Calculated properties

TiHfN in P3m1, (11-20) facet, 12.4 Å thin film | DFT (r2SCAN) | E_vac − E_F 3.1 eV
ZnHf2C in P6_3/mmc, (10-10) facet, 8.4 Å thin film | PET-MAD-S 1.6 (machine-learned potential) | specific surface energy 2.3 J m⁻²